First-principles data

r2SCAN shifted to the HSE06 gap predicts that CrW$_3$O$_{12}$ (space group P1) has a real part of the refractive index at 589 nm with the electric field 15° off the b axis of 2.40, a refractive index at 589 nm at 22° to the c axis of 2.57 and a refractive index at 589 nm for light polarized at 15° to a of 2.61.
r2SCAN+rVV10 shifted to the HSE06 gap gives KBaI3 (space group Cmcm) a refractive index for 589 nm light polarised parallel to the a-axis of 1.88, a refractive index for 589 nm light polarised parallel to the b-axis of 1.88 and a n (E ∥ c, λ = 589 nm) of 1.87.
r2SCAN+rVV10 shifted to the HSE06 gap gives (NO$_2$)$_2$(S$_3$O$_{10}$) (space group Cc) a n (E ∥ c, λ = 589 nm) of 1.55, a refractive index for 589 nm light polarised parallel to the b-axis of 1.57 and a refractive index at 589 nm normal to the bc plane of 1.81.
r2SCAN shifted to the HSE06 gap gives Dy3ONS2 (space group C2/m) a refractive index at 589 nm for light polarized at 38° to a of 2.40, a refractive index at 589 nm at 48° to the c axis of 2.42 and a refractive index for 589 nm light polarised parallel to the b-axis of 2.45.
r2SCAN+rVV10 shifted to the HSE06 gap predicts that Ba$_3$Nb$_2$S$_9$ (space group P2$_1$/c) has a refractive index at 589 nm for light polarized at 33° to a of 2.91, a refractive index for 589 nm light polarised parallel to the b-axis of 3.00 and a refractive index at 589 nm at 40° to the c axis of 3.14.
r2SCAN+rVV10 shifted to the HSE06 gap predicts that AuAsSe4 (space group P-1) has a real part of the refractive index at 589 nm with the electric field 38° off the b axis of 3.16, a refractive index at 589 nm for light polarized at 46° to a of 3.73 and a refractive index at 589 nm for light polarized at 45° to a of 4.91.
r2SCAN+U shifted to the HSE06 gap gives Mn$_2$PaNbO$_8$ (space group P1) a real part of the refractive index at 589 nm with the electric field 28° off the b axis of 2.37, a refractive index at 589 nm at 24° to the c axis of 2.48 and a refractive index at 589 nm for light polarized at 63° to a of 2.56.
r2SCAN shifted to the HSE06 gap gives IrS$_2$ (space group Pnma) a refractive index for 589 nm light polarised parallel to the a-axis of 4.83, a refractive index for 589 nm light polarised parallel to the b-axis of 4.35 and a n (E ∥ c, λ = 589 nm) of 4.15.
r2SCAN+rVV10 shifted to the HSE06 gap predicts that HgIn$_4$Br$_4$ (space group C2/m) has a refractive index for 589 nm light polarised parallel to the b-axis of 2.73, a refractive index at 589 nm for light polarized at 10° to a of 3.71 and a n(589 nm) nearly ⊥ ab of 4.33.
r2SCAN shifted to the HSE06 gap + spin-orbit coupling gives SrPb$_2$Br$_6$ (space group C2/m) a refractive index at 589 nm for light polarized at 45° to a of 2.17, a refractive index at 589 nm at 42° to the c axis of 2.22 and a refractive index for 589 nm light polarised parallel to the b-axis of 2.23.
r2SCAN+rVV10 shifted to the HSE06 gap predicts that Ba$_3$AlAs$_3$ (space group Cmce) has a refractive index for 589 nm light polarised parallel to the a-axis of 3.42, a refractive index for 589 nm light polarised parallel to the b-axis of 3.39 and a n (E ∥ c, λ = 589 nm) of 3.36.
r2SCAN+rVV10 shifted to the HSE06 gap predicts that KLaI$_4$ (space group P2/m) has a refractive index at 589 nm at 53° to the c axis of 1.95, a refractive index for 589 nm light polarised parallel to the b-axis of 2.00 and a refractive index at 589 nm for light polarized at 32° to a of 2.06.